Simulation summary

HSE06 with spin–orbit coupling run on tetragonal Ag2MgGeSe4 in I-4, no. 82, holes finished: Seebeck coefficient at 300 K and a carrier concentration of 1e+18 cm⁻³ = 491 μV K⁻¹, Seebeck coefficient at 300 K and a carrier concentration of 1e+19 cm⁻³ = 301 μV K⁻¹, Seebeck coefficient at 300 K and a carrier concentration of 1e+20 cm⁻³ = 154 μV K⁻¹, Seebeck coefficient at 300 K and a carrier concentration of 1e+21 cm⁻³ = 74 μV K⁻¹
HSE06 run on tetragonal PrRhGe3 in I4mm, no. 107, electrons finished: Seebeck coefficient at 900 K and a carrier concentration of 1e+18 cm⁻³ = 0 μV K⁻¹, Seebeck coefficient at 900 K and a carrier concentration of 1e+19 cm⁻³ = 0 μV K⁻¹, Seebeck coefficient at 900 K and a carrier concentration of 1e+20 cm⁻³ = 0 μV K⁻¹, Seebeck coefficient at 900 K and a carrier concentration of 1e+21 cm⁻³ = -1 μV K⁻¹
r2SCAN with spin–orbit coupling run on monoclinic TlVO2(SO4)·3H2O in P2_1, no. 4, electrons (remark: The electrons are so heavy that they may hop rather than move in bands, which the calculation assumes) finished: Seebeck coefficient at 900 K and a carrier concentration of 1e+18 cm⁻³ = -798 μV K⁻¹, Seebeck coefficient at 900 K and a carrier concentration of 1e+19 cm⁻³ = -600 μV K⁻¹, Seebeck coefficient at 900 K and a carrier concentration of 1e+20 cm⁻³ = -401 μV K⁻¹, Seebeck coefficient at 900 K and a carrier concentration of 1e+21 cm⁻³ = -196 μV K⁻¹
r2SCAN run on NiFeS4 in P21/c finished: average on-site force constant of Ni = 127 N/m, average on-site force constant of Fe = 249 N/m, average on-site force constant of S = 200 N/m
r2SCAN run on tetragonal Ba2SnO2Se2 in I4/mmm, no. 139 finished: averaged LO-phonon energy E_LO = 37 meV
r2SCAN run on orthorhombic ScNiP in Pnma, no. 62 finished: formation energy per atom = -1.28 eV/atom
r2SCAN+rVV10 run on MgGa2S4 in R-3m, at 300 K finished: κ_L along a in a single 100 nm grain = 13 W/m·K, κ_L ∥ b (within one 100 nm grain) = 13 W/m·K, lattice thermal conductivity along the c axis within a single 100 nm grain = 0.93 W/m·K
r2SCAN+rVV10 run on trigonal HgSnSe in P3m1, no. 156 (remark: without LO-TO splitting) finished: ω_max(Γ) = 131 cm^-1